Calculated properties

Crystal & Space group & Method & Result \\
\hline
NdPdBi & F-43m & r2SCAN+rVV10 and r2SCAN & elastic constant C$_{11}$ 146 GPa; elastic constant C$_{12}$ 55.2 GPa; elastic constant C$_{44}$ 38.9 GPa \\
cubic RuSbTa & F$\bar{4}$3m & r2SCAN & elastic constant C$_{11}$ 294 GPa; elastic constant C$_{12}$ 141 GPa; elastic constant C$_{44}$ 79.1 GPa \\
hexagonal Al$_{11}$LaMgO$_{19}$ & P6$_{3}$mc & r2SCAN & elastic constant C$_{11}$ 414 GPa; elastic constant C$_{12}$ 166 GPa; elastic constant C$_{13}$ 103 GPa; elastic constant C$_{33}$ 322 GPa; elastic constant C$_{44}$ 110 GPa \\
rhombohedral BiCaO$_{3}$ & R3 & r2SCAN & elastic constant C$_{11}$ 178 GPa; elastic constant C$_{12}$ 94.5 GPa; elastic constant C$_{13}$ 63.2 GPa; elastic constant C$_{33}$ 119 GPa; elastic constant C$_{44}$ 50.4 GPa; elastic constant C$_{14}$ -3.1 GPa \\